DFT results

Y2ZrIr3 in P63/mmc, (10-10) surface, 9.8 Å film; r²SCAN+SOC (remark: doubtful: it includes the strain energy of another functional's geometry); surface formation energy 1.87 J/m2